First-principles data

Calculations on ScAsTe (Pnma, no. 62) with r2SCANh yield a magnetic moment per atom of 0.00 Bohr magnetons per atom.
With HSE06, we obtain for Rb<sub>4</sub>SnO<sub>4</sub> (P-1, no. 2) a magnetic moment per atom of 0.00 Bohr magnetons per atom.
With r²SCAN, we obtain for alpha-disodium molybdate a magnetic moment per atom of 0.00 Bohr magnetons per atom.
Calculations on SrMg15C8 (F-43m) with r2SCANh yield a magnetic moment per atom of 0.00 Bohr magnetons per atom.
With r²SCAN, we obtain for PdAu2Ga3 (P21/m) a magnetic moment per atom of 0.00 Bohr magnetons per atom.
With HSE06, we obtain for Mg2SnSiP4 (I-4) a magnetic moment per atom of 0.00 Bohr magnetons per atom.
Calculations on Sc16W15MoN48 (R3) with r2SCANh yield a magnetic moment per atom of 0.00 Bohr magnetons per atom.
Calculations on OsPt15Si8 (F-43m) with r²SCAN yield a magnetic moment per atom of 0.00 Bohr magnetons per atom.
Calculations on Ca<sub>3</sub>LaMn<sub>2</sub>O<sub>8</sub> (Amm2, no. 38) with r²SCAN (remark: the magnetic order is undecided) yield a magnetic moment per atom of 0.50 Bohr magnetons per atom.
With r²SCAN, we obtain for Mg<sub>2</sub>CdO<sub>3</sub> (Immm, no. 71) a magnetic moment per atom of 0.00 Bohr magnetons per atom.
Calculations on RhPd<sub>2</sub> (I4/mmm, no. 139) with r²SCAN yield a magnetic moment per atom of 0.75 Bohr magnetons per atom.
With HSE06, we obtain for ScInS<sub>2</sub> (R-3m, no. 166) a magnetic moment per atom of 0.00 Bohr magnetons per atom.